The reaction O-H* + Ru(dmpd)2 → O-Ru(dmpd)* + Hdmpd (Ru(dmpd)2 = bis(2,4-dimethylpentadienyl)ruthenium) on β-Si3N4(0001) surface terminated with 6.0 OH nm⁻² and 6.0 NH nm⁻² (1.50 nm² cell) was studied in r2SCAN+rVV10 (remark: this method missed its lab check on barriers; a lower path may exist; the saddle may be that of another motion; the slab has a lower form), where its activation barrier (from the adsorbed state) equals 1.03 eV and its transition-state energy (relative to the separated reactants) equals 0.13 eV.
P_i in 4H-SiC (4H polytype, charge +1, no free-carrier scattering, 1e20 defects/cm³, 300 K, relaxation-time approximation) was studied in r2SCAN + T-matrix and Boltzmann transport (remark: this method missed its lab check on dopants that give free carriers; the defect's scattering is probably a little low), where its phonon frequency (below which 50% of the heat is carried) equals 2.4 THz and its phonon mean free path (below which 50% of the heat is carried) equals 2100 nm.
Within r2SCAN+rVV10, HCl adsorbed on bare α-Al2O3(1-102) (coverage 0.82 per nm², intact) (remark: not checked against measurements; at best metastable, as a reacted form is lower in r2SCAN+rVV10) is found to have an adsorption energy (negative if bound) of -0.56 eV.
Within r2SCAN+rVV10, a surface W atom (bonded to 10 W, and to 2 C of the adsorbate; 0.1 Å above the adsorbate-free surface's top heavy atom) beside reacted thiophene (split into C4H4 (on W) and S (on W)) on pristine W(110) (coverage 0.88 per nm²) (remark: other products may be lower) is found to have a shortest bond length W-W of 2.72 Å, a longest bond length W-W of 3.19 Å, a shortest bond length W-C (to the adsorbate) of 2.27 Å and a longest bond length W-C (to the adsorbate) of 2.65 Å.